Cs2(PF6)F2 [No. 12]; HSE06; maximum absolute site-projected moment within F spheres: 0.48 μB